First-principles data

When the (11-20) surface plane of BaSrAu4 (space group #191) (4.8 Å thick layer) is calculated with HSE06 (remark: doubtful: it includes the strain energy of another functional's geometry), the surface formation energy is 0.7 J/m2. When RbTlClBr (space group #123) is calculated with r²SCAN, the lattice parameter along the a axis is 4.736 Å and the length of lattice vector c is 6.614 Å.